Si (Fd-3m), under a constant hydrostatic pressure of 8 GPa, in tension along [100], other stresses relaxed, stress and strain counted from the hydrostatic state; r2SCAN meta-GGA (remark: on a k-mesh that may miss the band edges; past the first instability in r2SCAN); calculated E_gap (tensile strain = 22.5%): 0.00 eV; calculated E_gap (tensile strain = 23.8%): 0.00 eV; calculated E_gap (tensile strain = 25%): 0.00 eV; calculated E_gap (tensile strain = 26.2%): 0.00 eV; calculated E_gap (tensile strain = 27.5%): 0.00 eV